First-principles data

Si2CN4 (silicon carbodiimide nitride) (space group Aea2), point defect Ti_C by r2SCAN with HSE06 band edges (remark: less sure for a partly filled d or f shell; an unsure finite-size correction; the carriers may be the host's own; a charge may not be stable; the host's gap may be too narrow; this method missed its lab check) → trap level E_t − E_v (−2/−3) 5.17 eV, trap depth E_c − E_t (−2/−3) 0.60 eV
Ga-Zn-O in the amorphous phase (Ga:Zn at. ratio 1:1), Ga atom (bonded to 4 O at 1.83 to 1.88 Å) (the lower in coupling of 2 such), pristine, quenched model 3 by r2SCAN (remark: such values missed their lab check; a learned potential made the glass) → C_Q(⁷¹Ga) 10.4 MHz, EFG asymmetry parameter η 0.76
a-HfAl2O5, one N2 molecule, bottleneck of one cell, d(center–nearest atom) = 1.89 Å in the unperturbed host, guest–host d_min = 2.03 Å for N···O by r2SCAN on r2SCAN+rVV10 geometries (remark: not checked against measurements; a learned potential made the glass; for the intact gas, which may also react with the glass; the gas reacts beyond the saddle; the gas is partly an ion, which semilocal DFT favours; a lower path may be missing) → activation energy of permeability (peak of the lowest-barrier path across the glass, gas-phase reference) 5.79 eV, overall diffusion barrier along the optimal minimum-energy path (MEP) through the glass, referenced to the lowest-energy site 4.78 eV
clean m-HfO2(-111), Si atom (bonded to 2 H and 2 N, and to O of the surface) of intact adsorbed SiH2(NHtBu)2, adsorbed at an areal density of 0.76/nm² by HSE06 ΔSCF on r2SCAN+rVV10 geometries (remark: its lab check passed, but had no case like this; at best metastable, as a reacted form is lower) → E_B(Si 2p3/2) (adsorbate-free surface E_vac = 0, calibrated to one experimental line) 106.90 eV
In-Zn-O in the amorphous phase (In:Zn at. ratio 1:1), In atom (neighbours O at 2.09, 2.15, 2.18, 2.23 and 2.55 Å; H at 1.82 Å; nearest metal Zn at 2.80 Å; 1.82 Å from the defect) at an O vacancy with one H 3.4 Å away (charge -1; as H on metal; the missing O was bonded to 3 In and 1 Zn; the metals nearest to the vacant site are Zn at 1.6 Å, In at 1.9 Å, In at 1.9 Å, In at 2.8 Å and In at 3.4 Å) by r2SCAN ΔSCF (remark: not checked against measurements; a learned potential made the glass; it may ionize in a larger cell; metals trap two of the electrons, and in HSE06 such forms are almost never as stable as charge +1; without the cell's charged background, about 0.2 eV higher per unit of positive charge) → core-electron binding energy shift ΔCEBE of In 3d from the In mean in the defect-free film -0.08 eV
Cu(Me-amd) adsorbed on Al/Cu-terminated θ-CuAl2(101), Me-amd: N,N'-dimethylacetamidinate by detailed balance with unit sticking on rev-vdW-DF2 (remark: this method missed its lab check on binding energies) → log₁₀ of the desorption rate coefficient in s⁻¹ at 200 °C -30.2, log₁₀ of the desorption rate coefficient in s⁻¹ at 300 °C -21.6, log₁₀ of the desorption rate coefficient in s⁻¹ at 400 °C -15.6
bixbyite In2O3 (space group Ia-3), Ga on In's site next to a vacancy of In, on the In site with 6 O neighbours at a mean 2.18 Å and the In site with 6 O neighbours at a mean 2.19 Å, net spin 1 μB at charge -2 and 0 μB at charge -3, in a metastable form at charge -2 by DD-r2SCAN (remark: one charge is never the lowest (negative U)) → offset ΔQ of the potential energy curve minima for charge states -2 and -3 3.02 amu^½ Å, maximum ionic displacement between the -2 and -3 charge states 0.17 angstrom
monoclinic HfO2(001) on amorphous SiO2, O atom (bonded to 4 Hf at 2.18 to 2.23 Å; 3.1 Å from the defect's centre; 2.6 Å into the monoclinic HfO2 from the interface) at an O vacancy (charge 0; 0.8 Å into the monoclinic HfO2 from the interface) in a stack by r2SCAN ΔSCF on HSE06 geometries (remark: atoms' shifts narrowly missed their lab check; one small model of the interface) → O 1s core-level shift relative to the same atom in the defect-free structure 0.02 eV
crystalline GaSb (F-43m) containing 6.25 Ge_Sb impurities per hundred Sb sites (1.1×10²¹ cm⁻³), periodic impurity array (q = 0), undoped r2SCAN+rVV10 latt. params., w/o SOC by TASK on r2SCAN geometries (remark: not checked against measurements) → VBM energy of the doped crystal relative to the pristine VBM, after alignment at the host cores 0.113 eV, unfolded spectral weight of the valence band maximum 99 %, proportion of the VBM wavefunction residing on Ge 4.3 %, dopant-induced CB edge shift (host-core reference) 0.055 eV, spectral weight P_Km(k) of the conduction band edge state 99 %, projection of the CBM state onto Ge 3.1 %
magnesium zinc selenide MgZnSe2 (space group P-4m2), point defect Ta_Mg, alloy with ordered site occupancies by r2SCAN+rVV10 with HSE06 band edges (remark: spin-orbit coupling matters here, and is left out; less sure for a partly filled d or f shell; an unsure finite-size correction; the host's gap may be too narrow) → trap level E_t − E_v (+3/+2) 0.64 eV, trap depth E_c − E_t (+3/+2) 2.30 eV
rutile GeO2 (P42/mnm) doped with Nb on 6.25% of the Ge sites (2.2×10²¹ cm⁻³), neutral dopants in a periodic supercell, undoped r2SCAN lattice parameters, without SOC by r2SCAN (remark: not checked against measurements) → average energy of the spin-majority Nb d-derived level within the conduction band, referenced to the valence-band maximum 4.11 eV, E_d,min − E_V for the majority-spin Nb d level in the conduction band 3.78 eV, E_top − E_VBM of the majority-spin Nb d resonance in the conduction band 4.35 eV, majority-spin CB Nb d level occupation 0.0 %, PDOS weight on Nb of the majority-spin Nb-d conduction-band level 72 %
4H-carborundum, H_i–B_C pair, at the k site of C, total magnetic moment 1 μ_B for q = -1 and 0 μ_B for q = -2 by HISS (remark: one charge is never the lowest (negative U); the pair isn't bound at some charges; such values missed their lab check) → Franck–Condon energy E_FC in final charge state -1, from the ground-state geometry of initial charge state -2 1.08 eV
In-Ga-O in the amorphous phase (In:Ga at. ratio 2:1), Ga atom (bonded to 4 O; 3.63 Å from the defect) at an O vacancy (charge 0; the missing O was bonded to 2 In and 2 Ga; nearest metals In at 1.7 Å, Ga at 1.7 Å, In at 2.1 Å, Ga at 2.9 Å and Ga at 3.6 Å) by r2SCAN (remark: not checked against measurements; a learned potential made the glass; includes a lasting rearrangement of the glass; with the core hole its sign may differ) → Ga 1s BE shift (initial state only) vs. mean Ga BE of the defect-free film -0.04 eV, Ga 1s binding energy shift in the initial-state approximation, relative to the same atom without the defect -0.14 eV
an O vacancy with added H and OH near the interface of SiO2 on the polar faces of 4H-SiC, 0.9 Å into the amorphous SiO2 from interface 1, the Si face, (0001), of 4H-SiC against SiO2 by HISS (remark: one site in one model; a lower structure may be missing; the same calculation in HSE06 missed its lab check) → +2/+1 CTL referenced to the 4H-SiC VBM 1.28 eV, +1/0 CTL referenced to the 4H-SiC VBM 2.60 eV
(2×1)-reconstructed Si(100) surface with each dimer atom capped by a single H, etch step H2O2(g) → H2O (near the surface, with no covalent bond to it) + O (on the site's neighbour Si and a further Si), with the surface's Si-Si and P-Si parted (the first reaction of H2O2 near the Si-Si back bond of (*Si)2(*SiH)SiH; doped with P; P in place of a subsurface Si, two bonds from the site), cell area 1.18 nm² by HSE06-D3(BJ)//r2SCAN+rVV10 (remark: r2SCAN+rVV10 missed its lab check on barriers; a state is metallic, and so sensitive to the k-mesh; another bond may react more easily; for very heavy doping, and the dopant's effect is uncertain by about 0.1 eV; its electronic state is in doubt) → intrinsic activation barrier (referenced to the adsorbed reactants) 0.53 eV, barrier height relative to the separated reactants 0.26 eV, ΔE‡_rev 4.02 eV, ΔE‡_overall (maximum of E_j − E_i with state j after state i) 0.53 eV
Ta2C (ditantalum carbide) (space group P-3m1), nitrogen trapped by the carbon vacancy, N coordination: 6 Ta, incl. E_f(V_C) vs. elemental C, N source: NH3, H2 released by RPBE on rescaled r2SCAN geometries (remark: not checked against measurements) → energy of solution ΔE_sol (ZPE not included) 0.46 eV, solution energy with zero-point vibrational energy (ZPVE) evaluated at the r2SCAN level 0.05 eV
dissociation of adsorbed MoOF4 into adsorbed MoOF3 and F on O-precovered Mo(110) (10.7 O atoms per nm²), supercell area of 1.12 nm² by harmonic transition-state theory on rev-vdW-DF2 (remark: this method missed its lab check on clean surfaces' barriers; the layer rearranges into a higher form than its reference, and a lower one may exist; an adsorbed state may be short-lived; the layer has a lower arrangement that the search missed) → decadic logarithm of the forward rate coefficient in s⁻¹ at 200 °C 9.8, decadic logarithm of the forward rate coefficient in s⁻¹ at 300 °C 10.5, decadic logarithm of the forward rate coefficient in s⁻¹ at 400 °C 11.0
V_O + SH complex near the a-SiO2/a-InGaZnO4 interface, 1.3 Å into the a-InGaZnO4 from interface 1 by HISS (remark: one site in one model; the passivant doesn't stay bonded at the defect; includes a wider rearrangement of the stack; an unsure charge correction; the same calculation in HSE06 missed its lab check) → E_t − E_v (+5/+1), a-InGaZnO4 2.30 eV
gas-phase formation of Ru(SiHCl2)Cl3 and HCl from RuCl4 and SiH2Cl2 by silylation by ωB97M-V//ωB97X-D3(BJ) → Eckart-barrier tunneling enhancement factor at the highest saddle point of the singlet route at 100 °C 1.3, Eckart-barrier tunneling enhancement factor at the highest saddle point of the singlet route at 200 °C 1.2, Eckart-barrier tunneling enhancement factor at the highest saddle point of the singlet route at 300 °C 1.1, Eckart-barrier tunneling enhancement factor at the highest saddle point of the singlet route at 400 °C 1.1
GaN:B (P6₃mc) with [B] = 6.1×10²⁰ cm⁻³ (1.39% of Ga sites), neutral dopants in a periodic supercell, undoped r2SCAN lattice parameters, without SOC by LAK on r2SCAN geometries (remark: not checked against measurements) → conduction band velocity renormalization v/v_undoped at the nominal Fermi level for one electron per dopant (corrected for Brillouin-zone folding) 0.99, unfolded conduction-band spectral weight at the Fermi level expected for one electron per dopant 99 %, B character of the CB (at E_F for 1 e⁻ per dopant) 0.3 %, site-projected conduction-band weight (replaced atom, before doping, at the level reached with one electron per dopant) 0.5 %
amorphous mixed oxide of indium, gallium and zinc in the atomic proportions 3:1:1, O atom (bonded to 2 In and 1 Ga; to 3 In and 1 Ga without the defect; 3.71 Å from the defect) at interstitial H (charge -1; as a hydroxyl; nearest metals Ga at 2.4 Å, Zn at 2.5 Å, In at 2.6 Å, In at 2.8 Å and In at 2.9 Å) by r2SCAN (remark: such values missed their lab check; a learned potential made the glass; it may ionize in a larger cell; metals trap two of the electrons, and in HSE06 such forms are almost never as stable as charge +1; includes a lasting rearrangement of the glass) → NQCC C_Q for ¹⁷O 2.87 MHz, EFG asymmetry parameter η 0.87
gas-phase ligand-exchange reaction MoO(CH3)2Cl2 + Al(CH3)3 → MoO(CH3)3Cl + Al(CH3)2Cl by r2SCAN-D4//ωB97X-D3(BJ) (ωB97X-V for some structures) (remark: not checked against measurements) → ΔH‡ (298 K, singlet path, vs. separated reactants) -30.9 kJ/mol
amorphous mixed oxide of indium, gallium and zinc in the atomic proportions 1:1:2, Ga atom (neighbours O at 1.91, 1.92, 1.95 and 1.96 Å; H at 1.66 Å; nearest metal Ga at 3.17 Å; 1.66 Å from the defect) at interstitial H (charge -1; as H on metal; nearest metals Ga at 1.7 Å, In at 1.9 Å, Zn at 2.8 Å, Zn at 2.9 Å and Zn at 3.2 Å) by LAK on r2SCAN geometries (remark: such values missed their lab check; a learned potential made the glass; usually not the lowest form at this charge) → C_Q(⁷¹Ga) -15.7 MHz, EFG asymmetry parameter η 0.59
luzonite Ga3AlAs4 (space group P-43m), point defect Pd_Ga, alloy with ordered site occupancies by r2SCAN (remark: the spin is unsure) → number of unpaired electrons in the +1 charge state 2, number of unpaired electrons in the -2 charge state 1, Pd site-projected magnetic moment inside the PAW augmentation sphere, defect charge +1 0.48 Bohr magnetons